Calculated properties

Within HSE06 on r2SCAN+rVV10 geometries, h-BN-like ZnO with 25% Be substitution on the cation sublattice, layers constrained to be planar (wz (0001) in-plane lattice, ε∥ = +3%, 1 SQS, Zn36Be12O48) (remark: not checked against measurements) is found to have a VBM relative to the wurtzite film's VBM (anion-aligned) of 0.10 eV and a conduction band minimum relative to that of the wurtzite film, aligned at the anions of 0.18 eV.

Within HSE06 on r2SCAN+rVV10 geometries, h-BN-like ZnO with 8.33% Ca substitution on the cation sublattice, layers constrained to be planar (wz (0001) in-plane lattice, ε∥ = -1%, 1 SQS, Zn44Ca4O48) (remark: not checked against measurements) is found to have a VBM relative to the wurtzite film's VBM (anion-aligned) of 0.04 eV and a conduction band minimum relative to that of the wurtzite film, aligned at the anions of 0.41 eV.

Within HSE06 on r2SCAN+rVV10 geometries, (Zn, Hf) co-doped layered hexagonal GaN with 16.7% Zn and 16.7% Hf on the cation sites, layers held flat (wz (0001) in-plane lattice, ε∥ = 0%, 1 SQS, Ga32Zn8Hf8N48) (remark: not checked against measurements) is found to have a VBM relative to the wurtzite film's VBM (anion-aligned) of 0.17 eV and a conduction band minimum relative to that of the wurtzite film, aligned at the anions of 0.18 eV.